Simulation summary

vacancy-ordered double perovskite TcCs2Cl6 in No. 225
functional: r2SCAN+rVV10
CBM effective mass: 3.50 m_0

AgIn4AlTe8 in P-42m
functional: r2SCAN+rVV10
mn* parallel to the (001) plane: 0.16 m_0
electron effective mass along c: 0.24 m_0

GeNb2O6 in No. 160
functional: r²SCAN
electron occupation of the 4s subshell per germanium atom: 1.7
Ge 4s-band center vs. VBM (occupied states): -4.56 eV
electron occupation of the 4p subshell per germanium atom: 1.1
Ge 4p-band center vs. VBM (occupied states): -2.89 eV
electron occupation of the 4d subshell per niobium atom: 2.5
Nb 4d-band center vs. VBM (occupied states): -4.30 eV

Hf8C3N2 in No. 12
functional: r²SCAN
principal component of the electric field gradient at the nitrogen site: -0.56 ×10²¹ V/m²
asymmetry parameter of the electric field gradient at N: 0.80
magnitude of the N quadrupole coupling constant: 0.279 MHz
maximum nitrogen nuclear quadrupole resonance (NQR) frequency: 0.265 MHz

CrMgKSe3 in No. 11
functional: r2SCAN+rVV10
magnitude of the Mg quadrupole coupling constant: 4.96 MHz
maximum magnesium nuclear quadrupole resonance (NQR) frequency: 1.37 MHz
principal component of the electric field gradient at the chromium site: 2.47 ×10²¹ V/m²
asymmetry parameter of the electric field gradient at Cr: 0.24
magnitude of the Cr quadrupole coupling constant: 8.96 MHz
maximum chromium nuclear quadrupole resonance (NQR) frequency: 4.52 MHz

ordered K0.5Li0.5BeF3 in No. 15
functional: r2SCAN+SOC
VB spin splitting: 0.00 meV
spin-splitting coefficient αVB: 0.00 eV Å
spin-orbit-induced spin splitting in the conduction band: 0.00 meV
conduction-band spin-splitting constant α: 0.00 eV Å

AlMn3Ca4O10 in No. 6
functional: r2SCAN+U shifted to the HSE06 gap
refractive index n (λ → ∞): 2.09
optical permittivity ε_opt: 4.36
real refractive index (589 nm): 2.27
long-wavelength Δn: 0.064
double refraction for 589 nm light: 0.138
direct optical absorption onset E_onset at 1 μm⁻¹: 2.31 eV

PtZnBa2O6 in No. 225
functional: r²SCAN
N(EF): 0.31 per eV per atom

ordered BeSn0.5Si0.5As2 in No. 82
functional: r²SCAN
bulk modulus: 75 GPa

Na2LiCeI6 in R3
functional: r2SCAN+U
enthalpy of formation: -1.54 eV atom⁻¹

LiTl(NO3)2 in C2/c
functional: r2SCAN shifted to the HSE06 gap
direct optical absorption onset E_onset at 1 μm⁻¹: 4.72 eV
computed excess of the optical onset over the energy gap: 0.00 eV
direct optical absorption onset E_onset at 10 μm⁻¹: 4.79 eV
direct contribution to the absorption coefficient at 589 nm: 0.00 per μm
maximum theoretical PV efficiency for a 0.5-micrometer-thick absorber (direct absorption only): 0.0 %

InNiLa in No. 12
functional: r²SCAN
ωp: 3.04 eV
square root of the mean-square Fermi velocity: 3.83 ×10⁵ m/s
electrical resistivity times electron MFP: 22.6 ×10⁻¹⁶ Ω m²
minimum plasma frequency: 2.71 eV
maximum plasma energy ħω_p: 3.34 eV
electrical resistivity times electron mean free path (ρ·λ) for transport along the best axis: 18.2 ×10⁻¹⁶ Ω m²

PbMg3C4O12 in No. 155
functional: r²SCAN
principal component of the electric field gradient at the lead site: -10.1 ×10²¹ V/m²
asymmetry parameter of the electric field gradient at Pb: 0.00
principal component of the electric field gradient at the magnesium site: 0.41 ×10²¹ V/m²
asymmetry parameter of the electric field gradient at Mg: 0.08
magnitude of the Mg quadrupole coupling constant: 1.99 MHz
maximum magnesium nuclear quadrupole resonance (NQR) frequency: 0.596 MHz

Zn2IrMg4 in No. 166, iridium-193 Mössbauer spectra
functional: r²SCAN
δ(Ir) relative to metallic Ir: 0.06 mm/s

Sn2CuBa in No. 65
functional: r²SCAN
electron occupation of the 5p subshell per barium atom: 6.0
barium 5p band centre (filled states only, Fermi level at zero): -13.51 eV
electron occupation of the 3d subshell per copper atom: 9.8
copper 3d band centre (filled states only, Fermi level at zero): -2.99 eV
electron occupation of the 5s subshell per tin atom: 1.6
tin 5s band centre (filled states only, Fermi level at zero): -7.16 eV

RbYbFeSe3 in Cmcm
functional: r2SCAN+rVV10
ΔE_hull: 27 meV/atom
energy of cohesion: 4.07 eV atom⁻¹
density: 5.50 g cm⁻³
heat of formation with spin-orbit effects included: -1.397 eV atom⁻¹

ScHfZrCu in P4mm
functional: r²SCAN
remark: metallic, and in good metals electrons carry most of the heat
Pugh's ratio B/G: 1.97
longitudinal acoustic velocity: 4.39 km/s
shear-wave speed cs: 2.42 km/s
mean sound speed: 2.69 km/s
Debye temperature: 294 K
theoretical minimum κL: 0.69 W m-1 K-1

ordered Sn0.5Ge0.5S in No. 25
functional: r²SCAN
Ge–S nearest-neighbor distance: 2.48 angstrom
Sn–S nearest-neighbor distance: 2.70 angstrom

AlS in No. 194
functional: r2SCAN+rVV10
CBM effective mass: 0.55 m_0

CuTiVS4 in Pmma
functional: HSE
computed bandgap: 0.27 eV

Pb2P3O10 in No. 8
functional: r²SCAN
mean Bader effective charge QB of Pb: 1.68 e
mean Bader effective charge QB of P: 3.85 e
mean Bader effective charge QB of O: -1.49 e

ZnV4C2S in No. 187
functional: r²SCAN
V–C nearest-neighbor distance: 2.00 angstrom
V–S nearest-neighbor distance: 2.38 angstrom
V–Zn nearest-neighbor distance: 2.74 angstrom

In4Mg2Ca in No. 139
functional: r²SCAN
volume-normalized absorption cross section of a small nanosphere in water (400–700 nm): 11 μm²/μm³
volume-normalized absorption cross section of a small nanosphere in water (700–1350 nm): 3.5 μm²/μm³

InYSeS in No. 187
functional: r2SCAN+rVV10
DOS effective mass md* of the conduction band: 0.86 m_0
NC (300 K): 2e+19 cm^-3
energy separation to the next conduction band: 0.46 eV
hole eff. mass: 0.30 m_0
hole density-of-states effective mass: 0.33 m_0
VB effective density of states at 300 K: 4.7e+18 cm^-3